At the r2SCAN level, Ti₂MoSn (100) (No. 123) (terminated by a half-occupied layer of Ti over MoSn) shows a work function of 3.5 eV.

According to r2SCAN, Si at infinite dilution in V₅Se₄ (No. 12) (remark: it replaces Se; with a chemical potential of -2.12 eV for the replaced atom) has a heat of solution from its element of 0.16 eV.

According to r²SCAN with HSE06 band edges, interstitial H in Y2Mo3O12 (Pba2) (in the growth that favours it most) has a formation energy with Fermi level in mid gap of 0.11 eV.

According to r2SCAN, the (010) surface of Ti5Te (Cmmm) (ending in TiTe over 2 Ti and, on the other side, ending in 2 Ti over 2 Ti) has a mean surface energy of 1.02 J/m² and a mean tensile surface stress averaged over directions of 0.0 N/m.

At the HSE06 level, a tantalum interstitial in HoTaO₄ (No. 15) (remark: further charges may be stable; 4f levels left out) shows a transition level above valence band (+5/+3) of 3.03 eV, a transition level below conduction band (+5/+3) of 2.69 eV, a transition level above valence band (+3/+1) of 3.65 eV, a transition level below conduction band (+3/+1) of 2.07 eV, a transition level above valence band (+1/0) of 4.40 eV and a transition level below conduction band (+1/0) of 1.32 eV.

According to r2SCAN, Bi at infinite dilution in Pt₂Si (No. 139) (remark: it replaces Si) has a heat of solution at saturation of 1.93 eV and a change of volume of 16.7 Å³ per solute atom.

At the r²SCAN+rVV10 with HSE06 band edges level, germanium-site neodymium in ordered GeSe₀.₅S₀.₅ (No. 26) (site 2a at 0 0.11 0, in the growth that favours it most) shows a formation energy with Fermi level in mid gap of 1.15 eV.

According to HSE06, Dy₂Be₂GeO₇ (101) (No. 113) (terminated by BeO (out of BeO₂) over O (out of BeO₂) and DyO, from the bulk band edges) (remark: 4f levels left out) has an ionization energy of 8.2 eV.

According to r2SCAN, Sc₅NiZn₄ (100) (No. 123) (terminated by 5 Sc over NiZn₄ and, on the other side, terminated by NiZn₄ over 5 Sc) has a mean surface energy of 1.68 J/m² and a mean tensile surface stress averaged over directions of 1.2 N/m.

According to r2SCAN, TmCd₂ (0001) (No. 191) (terminated by a half-occupied layer of Tm over 2 Cd) has an outer atoms move out from slab middle (Tm) of -0.34 Å.

At the r²SCAN+rVV10 with HSE06 band edges level, Cd vacancy in chalcopyrite CdSnP2 (I-42d) (remark: further charges may be stable) shows an emission width at 300 K (electron capture at charge +1) of 0.25 eV.

According to r²SCAN+rVV10, ordered LaAs₀.₂₅P₀.₇₅ (201) (No. 65) (terminated by La₄AsP₃ over La₄AsP₃) has a tensile surface stress averaged over directions of 1.1 N/m.